First-principles data

Within HSE06-D3(BJ)//r2SCAN+rVV10, the etch reaction ZnCl2(s) + Hacac(g) → ZnCl(acac)(g) + HCl(g) of bulk ZnCl2 (Pna21) (remark: only r2SCAN+rVV10 has a lab check's verdict) is found to have an energy of the overall reaction per atom removed of 1.75 eV.